* TiS2 (Pa-3): DFT (PBEsol) density of states within about 0.4 eV of the Fermi level 0.654 states/eV per atom
* VRh2Sn (I4/mmm): DFT (PBEsol) density of states within about 0.4 eV of the Fermi level 0.786 states/eV per atom, spin polarisation near the Fermi level 54.38 %, largest spin moment on one atom 1.071 μB